First-principles data

| Compound | Symmetry | Functional | Computed band gap less the depth of the self-trapped hole's level [eV] |
|---|---|---|---|
| orthorhombic ZnK₂Ge₂O₆ | C222₁, #20 | derived from HSE06, and from the study of self-trapping (r²SCAN, with the carrier's self-interaction removed) | 2.61 |